Calculated properties

Compound & Symmetry & System & Functional & Remark & Result \\
\hline
AlGa3In2N6 & No. 1 & tin dopant on an indium site (site 1 of 2), 1 in 4 & PBE+D3(BJ) & - & computed widest gap in the density of states around EF 0.951 eV; computed HOMO-LUMO energy gap ΔEHL 0.000 eV \\
SnHf2SiO8 & No. 25 & - & r²SCAN & doubtful: it includes the strain energy of another functional's geometry & formation energy -2.86 eV/atom \\
Ga2PAs & No. 8 & selenium dopant on an arsenic site, under -0.75% of biaxial strain in the (11-20) plane ({110} on the underlying cubic axes), 25% Se & GGA-PBEsol & - & lattice parameter a 6.743 angstrom; unit-cell edge length b 3.990 angstrom; c 6.745 angstrom; ⟨dNN⟩ (dopant site, 4-fold coordination) 2.523 angstrom; change in average atomic volume 1.315 % \\
Zr4CaBa3O12 & No. 111 & - & rigid-ion Morse (force field) & - & V/N 14.6 Å³/atom \\
beta-AuSe(010) & - & 5.6 Å film & r²SCAN & - & electronic DOS in a window of about ±0.2 eV centered on the Fermi energy 0.442 states/eV per atom \\
rutile VO2 & No. 136 & bismuth dopant on a vanadium site, 1 in 8 & BLYP & doubtful: it includes the strain energy of another functional's geometry & ΔE_sub 5.52 eV \\
TiCdBr3Cl3 & - & atomically thin sheet & GGA-PBE & - & valence band maximum below the vacuum level 7.34 eV \\
Ga4TeSe2S & No. 156 & - & r²SCAN+D3(BJ) & - & lattice parameter a 3.797 angstrom; c 16.23 angstrom \\
Cu4AgSm & No. 216 & gold dopant on a silver site, 1 in 4 & PET-OMat-S (machine-learned potential) & not the ground state & ΔE_sub -0.61 eV \\
AlIn5N4As2 & No. 8 & - & GGA-PBE & - & electronic DOS in a window of about ±0.4 eV centered on the Fermi energy 0.096 states/eV per atom \\
gamma-Si3N4 & No. 227 & aluminum dopant on a silicon site (6-fold site), 1 in 12 & AM05 & doubtful & net spin magnetization integrated over the cell 0.492 Bohr magnetons; largest local spin magnetic moment μ_spin 0.060 Bohr magnetons \\
SnSiO4(100) & No. 31 & 4.4 Å film & GGA-PBEsol & - & CBM depth below vacuum 6.82 eV \\